triclinic Sr₂CoTeSe₅ (space group P1) was studied in r2SCAN, where its formation energy from the elements equals -1.11 eV/atom.
orthorhombic PdAl₂O₄ (space group Imma) was studied in r2SCAN, where its formation energy from the elements equals -2.25 eV/atom.
Within r²SCAN+rVV10, Zn3O2(CO3) (space group P21) is found to have a formation energy from the elements of -1.59 eV/atom.
rhombohedral Y₂Mn₃Ni (space group R3̄m) was studied in LDA, where its formation energy from the elements equals 0.00 eV/atom.